AlCuNiTi(110) surface (F$\bar{4}$3m, #216), thickness t = 6.2 Å; DFT-r2SCAN; surface energy: 2.03 J m-2
HfPd$_9$Zn$_2$ (P4/mmm, #123), In$_{Zn}$, 1 out of 4; DFT-HSE06; energy of substitution: -0.84 eV
Al$_5$Nb$_3$ (P4/mmm, #123), Pb$_{Al}$ (next to 6 Al and 6 Nb), 1 out of 20; PET-OMat-S (machine-learned potential); energy of substitution: 2.07 eV
Ge$_2$PtS$_2$Te$_2$, neutral V$_{Pt}$ in a sheet, 35-atom cell, μ$_i$ = μ$_i$(pure element); MACE-MPA-0 (machine-learned potential) (remark: doubtful: it relaxed to a cell whose proportions differ from the given one's by over 8%); defect formation enthalpy ΔH$_f$: 1.38 eV
Ag$_2$Ga$_4$Sc$_3$(110) surface (C2/m, #12), thickness t = 11.8 Å; DFT-HSE06 (remark: doubtful: it includes the strain energy of another functional's geometry); surface energy: 1.21 J m-2
SrLaCu2Sb2 (P-3m1), (11-20) surface, 6.6 Å film; SG4; density of states within about 0.2 eV of the Fermi energy: 0.505 states/eV per atom
ordered ScTe$_{0.5}$Se$_{0.5}$ (P$\bar{6}$m2, #187), neutral V$_{Sc}$, cell size N$_{atoms}$ = 36; DFT-PBEsol; density of states within about 0.4 eV of the Fermi energy: 0.694 states/eV per atom
Sb$_2$SeTe$_2$ (C2/m, #12), free-standing 2D crystal, 2-layer slab; DFT (LDA) (remark: doubtful: the gap is so narrow that the bands may be inverted); electron effective mass m*: 0.10 m₀